DFT results

| Formula | Symmetry | Case | Functional | Result |
|---|---|---|---|---|
| CsRbFCl | P4mm, no. 99 | - | GW (G0W0@PBE) | calculated smallest direct gap 7.682 eV |
| Cs<sub>2</sub>NiO<sub>2</sub> | I4/mmm, no. 139 | -2.4% biaxial strain in the (001) plane | GGA-PBEsol | maximum site-projected spin moment 1.180 μB; strain energy per atom 4.255 meV per atom; average in-plane normal stress (+ tensile, − compressive) -1.050 GPa |
| Y<sub>4</sub>S<sub>5</sub>O | Cm, no. 8 | - | HSE06@PBE | calculated smallest direct gap 3.292 eV |
| Cd<sub>2</sub>ZnS<sub>2</sub>Se | P3m1, no. 156 | - | GGA-PBEsol | cell volume per atom 24.0 Å^3/atom |